compound & symmetry & functional & result \\
\hline
SnGa$_{4}$Rh$_{5}$ & P4/mmm, tetragonal & r2SCAN & interband imaginary permittivity ε″ at 3 eV 12; interband imaginary permittivity ε″ at 5 eV 5.4 \\
Y2Ni3Ge & P63/mmc & r2SCAN & principal EFG component V$_{zz}$ at the Ge site 1.80 ×10²¹ V/m²; Ge quadrupolar asymmetry parameter η$_{Q}$ 0.00; magnitude of the Ge quadrupole coupling constant 8.54 MHz; frequency of the uppermost Ge NQR line 1.42 MHz \\
Al$_{5}$Y$_{4}$Ca & P4/mmm, tetragonal & r2SCAN & heat of formation -0.39 eV atom⁻¹ \\
Tl3LaPu2Te6 & C2/m & r²SCAN+rVV10 & shortest Pu–Te bond length 3.15 Å; shortest La–Te bond length 3.21 Å; shortest Tl–Te bond length 3.42 Å \\
C$_{18}$H$_{15}$FO & Pc, monoclinic & r²SCAN+rVV10 & heat of formation -0.06 eV atom⁻¹ \\
Sc14HfTi & Amm2 & r2SCAN & absolute local spin moment on Ti including SOC 0.76 μ_B; total m$_{s}$ (with SOC) 7.30 μB per formula unit \\
SnGe3O8 & Immm & r2SCAN & energy offset between the first and second valence bands 0.61 eV \\
GaZrCu$_{2}$ & P6$_{3}$/mmc, hexagonal & r2SCAN & C$_{11}$ 229 GPa; C$_{12}$ 105 GPa; C$_{13}$ 93.3 GPa; C$_{33}$ 227 GPa; C$_{44}$ 65.6 GPa \\
Fr2Mg3H8 & C2/m & r2SCAN & DOS effective mass m$_{d}$* of the conduction band 0.45 m₀; effective DOS N$_{c}$ (T = 300 K) 7.7e+18 cm⁻³; energy difference between the first and second conduction bands 1.12 eV; valence-band hole effective mass 1.5 m₀; hole density-of-states effective mass 3.0 m₀; 300 K effective density of valence-band states N$_{V}$ 1.3e+20 cm⁻³ \\
LiY5Se8 & F-43m & r²SCAN + SOC & valence-band spin-orbit splitting Δ$_{SO}$ 0.35 eV; magnitude of the valence-band spin splitting 0.00 meV; SOC-induced conduction-band spin splitting 0.00 meV \\
Ni$_{4}$La$_{2}$SbAs$_{3}$ & P-4m2, tetragonal & r2SCAN & average interband contribution to Im(ε) in the 800–2500 nm range 29 \\
Co$_{4}$EuCeSi$_{4}$ & P4/mmm, tetragonal & r2SCAN & PDOS(E$_{F}$) of cerium 5d orbitals per eV per atom of Ce 0.78; PDOS(E$_{F}$) of cerium 4f orbitals per eV per atom of Ce 0.39; PDOS(E$_{F}$) of europium 5d orbitals per eV per atom of Eu 0.40; PDOS(E$_{F}$) of europium 4f orbitals per eV per atom of Eu 0.74; PDOS(E$_{F}$) of cobalt 3d orbitals per eV per atom of Co 0.61; PDOS(E$_{F}$) of silicon 3p orbitals per eV per atom of Si 0.28 \\
potassium hexafluorobismuthate & Ia$\bar{3}$, #206 & r2SCAN & calculated direct gap E$_{g}$^dir 4.01 eV; calculated E$_{g}$ (with SOC) 3.96 eV \\
WCu$_{2}$Se$_{4}$ & P-42m, tetragonal & r²SCAN+rVV10 & principal EFG component V$_{zz}$ at the Se site -7.54 ×10²¹ V/m²; Se quadrupolar asymmetry parameter η$_{Q}$ 0.89 \\
Sc5Pd2Bi & I4/mcm & r2SCAN & spectral extent of optical hyperbolicity 0.00 eV; average interband contribution to Im(ε) in the 800–2500 nm range 39 \\
SnAgPtPd & F-43m, cubic & r2SCAN & density of states at the Fermi level with spin-orbit coupling 0.38 per eV per atom \\